Within r2SCAN+rVV10, Ta4C2PS2 (P6_3/mmc) is found to have a calculated bandgap of 0.0 eV.